Simulation summary

## h-BN (space group P63/mmc), Al on B's site next to Si on B's site, at the measured lattice, charge 0, spin 1/2, about C1 symmetry, nucleus: N with 2 B at 1.43 to 1.44 Å and 1 Si at 1.71 Å, 1.71 Å from the atom with the most spin
r2SCAN on HSE06 geometries results
C_Q(¹⁴N): -1.01 MHz
Voronoi spin population of the atom: 0.053 electrons

## wurtzite aluminium nitride (space group P63mc, hexagonal), N_i–Ga_Al, charge +1, spin 1, about Cs symmetry, nucleus: N with 4 Al at 1.84 to 1.91 Å, 3.63 Å from the atom with the most spin, mean of 2 alike
r2SCAN on HSE06 geometries results
C_Q(¹⁴N): -0.49 MHz
Voronoi spin population of the atom: 0.029 electrons